Computed values

1. 4H-SiC (P6_3mc), substitutional Sn on the C site (Sn_{C}), substitutional site 2b, coordination number 4 with Si ligands, mean bond length at the site 1.88 Å: DD-RSH-CAM nearest-neighbor Sn-Si distance (charge state 0) 2.28 Å, magnitude of the Sn displacement from its lattice site for defect charge 0 0.01 Å